First-principles data

We ran DFT (PBE) on a freestanding sheet of ordered Sb2Se1.5Te1.25S0.25 (biaxially strained in plane by +2%) (remark: doubtful) and found that its hole effective mass (harmonic mean over directions) is 0.264 m0.
When ScInSi2O7 (space group C2, No. 5) is calculated with DFT (PBEsol), the electron band mass is 0.52 m0.
We ran DFT-LDA on NaLaPb2O6 (space group Amm2) (remark: doubtful: it includes the strain energy of another functional's geometry) and found that its formation energy from the elements is -1.84 eV atom⁻¹.
We ran DFT-LDA on HfTa3Si4 (space group Pmm2, No. 25) and found that its calculated electronic band gap is 0.00 eV.
We ran DFT (PBE) on ordered Co2Hf0.5Zr0.5Si2 (space group Cmmm, No. 65) (uniaxially strained by -3% along [010]) and found that its cell volume per atom is 13.3 Å3/atom.
When Si3C (space group P-4m2, No. 115) ((001) plane strained biaxially by +1.2%) is calculated with DFT (PBEsol), the calculated electronic band gap is 0.00 eV.
We ran HSE06 hybrid DFT on Ge3Si (space group P3m1) and found that its calculated electronic band gap is 0.62 eV.
We ran HSE06@PBE on SnSrHf2O6 (space group P4/mmm) (at 3 GPa) and found that its calculated Eg (direct) is 4.251 eV.
When KLaTi2O6 (space group I-42m, No. 121) (uniaxially strained by +2% along [001]) is calculated with GW (G0W0 from PBEsol), the calculated Eg (direct) is 3.543 eV.
When ScLuAl2O6 (space group P21/c, No. 14) is calculated with r2SCAN meta-GGA, the hole effective mass (harmonic mean over directions) is 1.285 m0.
When MgHfBi2 (space group R-3m, No. 166) is calculated with r2SCAN+rVV10, the cell volume per atom is 27.1 Å3/atom.
When InWO2 (space group R-3m, No. 166) is calculated with r2SCAN meta-GGA (remark: doubtful: it includes the strain energy of another functional's geometry), the formation energy from the elements is -1.20 eV atom⁻¹.